Simulation summary

1. Zr2AlC MAX phase (space group P63/mmc), compare: mixture: RPBE against the same mixture energy in RPBE above the mixture of its competing phases 13 meV per atom